Formula	System	Theory	Remark	Thermochemical threshold Eth(0 K) [eV]
gas-phase reaction e + SiHFCl → SiFCl + H⁺ + 2e	-	B2GP-PLYP-D3(BJ)//ωB97X-D3(BJ)	not checked against measurements	15.45
gas-phase negative-ion formation process AsI + e⁻ → I⁻ + As	-	ωB97M-V//ωB97X-D3(BJ)	not checked against measurements	-0.93
gas-phase dissociative electron attachment e⁻ + GaMeBr2 → GaBr2 + CH3⁻	-	ωB97M-V//ωB97X-D3(BJ)	not checked against measurements	3.05
gas-phase dissociative ionization e⁻ + AlMe(NCO) → Al(NCO)⁺ + CH3 + 2 e⁻	-	ωB97M-V//ωB97X-D3(BJ)	not checked against measurements	10.58
gas-phase dissociative electron attachment e⁻ + BMe2(NEt2) → BMe(NEt2)⁻ + CH3	-	ωB97M-V//ωB97X-D3(BJ)	not checked against measurements	4.51
CHCHO⁺ (rearranged) + H + 2e⁻ channel in the electron ionization of gas-phase CH2CHO	parent molecule: vinoxy radical	B2GP-PLYP-D3(BJ)//ωB97X-D3(BJ)	not checked against measurements	10.92
the gas-phase dissociative ionization e⁻ + Hacnac → CH3NHC(CH3)CHCO + CH3⁺ + 2 e⁻	parent molecule: 4-methylamino-3-penten-2-one	B2GP-PLYP-D3(BJ)//ωB97X-D3(BJ)	this method's mean absolute error is over its lab check's limit	13.34
gas-phase dissociative electron attachment e⁻ + Ga(iPr) → Ga + iPr⁻	-	ωB97M-V//ωB97X-D3(BJ)	not checked against measurements	2.50